LaFeO4 (space group I41/amd)
functional: DFT-r2SCAN
formation energy: -2.28 eV per atom

Na3Fe6O10 (space group Pna21)
functional: r2SCAN+U
formation energy: -1.68 eV per atom

CuMn2TiO6 (space group P-1)
functional: DFT-r2SCAN
formation energy: -2.15 eV per atom

LaLuSc2O6 (space group Pmn21)
functional: DFT-r2SCAN
formation energy: -3.81 eV per atom

Mn3Re2Cl14 (space group C2)
functional: r2SCAN+rVV10
formation energy: -1.26 eV per atom

K6Te5 (space group R-3)
functional: DFT-PBE
formation energy: -0.89 eV per atom

Ca2TiSnO6 (space group P21/c)
functional: r2SCANh
formation energy: -2.98 eV per atom

CsFeSbI7 (space group R3m)
functional: DFT-PBE
formation energy: -0.55 eV per atom

CuCr2Se2SCl (space group P41)
functional: DFT-r2SCAN
formation energy: -0.89 eV per atom

ErBi2O4Cl (space group P4/mmm)
functional: r2SCAN+rVV10
formation energy: -2.32 eV per atom

Hg2FeF5 (space group I-4)
functional: DFT-r2SCAN
formation energy: -1.80 eV per atom

AlZrSe3 (space group P21/c)
functional: DFT-r2SCAN
formation energy: -1.26 eV per atom